DFT results

(100) silicon with a 2×1 dimer reconstruction and every dimer atom singly F-terminated, etch step (*Si)SnF3 + HF(g) → *SiH + SnF4(g) (HF breaking the last Sn-Si back bond; once the site has reacted with 2 F2; Sn in place of the reacting Si atom), 1.18 nm² slab model | r2SCAN+rVV10 | change in the cell's outward dipole (at the transition state, from the surface before the step): -0.02 e Å | Hirshfeld charge of the reacting Si atom (at the transition state): 0.00 e | Hirshfeld charge of the reacting Sn atom (at the transition state): 0.74 e | Hirshfeld charge of the reacting F atom (at the transition state): -0.16 e | Hirshfeld charge of the reacting H atom (at the transition state): 0.02 e
(101) surface of α-cristobalite SiO₂ with 4.9 fluorine atoms per square nanometer, etch step (*O)SiF3 + HF(g) + NH3(g) → *OH + NH3(g) + SiF4(g) (HF breaking the last Si-O back bond, with NH3 as the proton's relay; once the site has reacted with 2 HF), 1.63 nm² slab model | r2SCAN+rVV10 (remark: the saddle covers only a later part of the step) | change in the cell's outward dipole (at the transition state, from the surface before the step): 0.33 e Å